The bound N–vacancy pair, with the vacancy on the Au site, in AuAl2 (Fm-3m) was studied in r²SCAN+rVV10 on rescaled r²SCAN geometries (remark: not checked against measurements), where its log10 of the vacancy concentration per host atom required to trap 50% of the N at 100 °C equals -33.8, its log10 of the vacancy concentration per host atom required to trap 50% of the N at 400 °C equals -18.8 and its log10 of the vacancy concentration per host atom required to trap 50% of the N at 800 °C equals -11.8.
Within r²SCAN+rVV10 on rescaled r²SCAN geometries, the bound N–vacancy pair, with the vacancy on the Al site, in CuAl2 (I4/mcm) (remark: not checked against measurements) is found to have a log10 of the vacancy concentration per host atom required to trap 50% of the N at 100 °C of -4.1, a log10 of the vacancy concentration per host atom required to trap 50% of the N at 400 °C of -2.6 and a log10 of the vacancy concentration per host atom required to trap 50% of the N at 800 °C of -1.9.
Within r²SCAN on rescaled RPBE geometries, one nitrogen atom captured by a single vacancy in Co (P6_3/mmc) (ferromagnetic) (remark: not checked against measurements; this functional tends to overestimate metals' moments) is found to have a log10 of the vacancy concentration per host atom required to trap 50% of the N at 100 °C of -7.7, a log10 of the vacancy concentration per host atom required to trap 50% of the N at 400 °C of -4.6 and a log10 of the vacancy concentration per host atom required to trap 50% of the N at 800 °C of -3.2.
Within RPBE on rescaled r²SCAN geometries, the bound N–vacancy pair, with the vacancy on the Ti site, in TiAl (P4/mmm) (remark: not checked against measurements; run without spin, though r2SCAN would give the crystal moments; a site further from the vacancy may bind it more) is found to have a log10 of the vacancy concentration per host atom required to trap 50% of the N at 100 °C of -1.2, a log10 of the vacancy concentration per host atom required to trap 50% of the N at 400 °C of -1.1 and a log10 of the vacancy concentration per host atom required to trap 50% of the N at 800 °C of -1.1.
Within PBEsol on rescaled r²SCAN geometries, one nitrogen atom captured by a single vacancy in Nb (Im-3m) (remark: not checked against measurements) is found to have a log10 of the vacancy concentration per host atom required to trap 50% of the N at 100 °C of -5.0, a log10 of the vacancy concentration per host atom required to trap 50% of the N at 400 °C of -3.2 and a log10 of the vacancy concentration per host atom required to trap 50% of the N at 800 °C of -2.3.